crystal  symmetry  case  method  density of states within about 0.2 eV of the Fermi level [states/eV per atom]
AgCoAl  I4mm  (110) surface, 8.2 Å film  GGA-PBE  0.835
rock-salt LuBi  Fm-3m  (001) surface, 18.4 Å film  DFT-LDA  0.145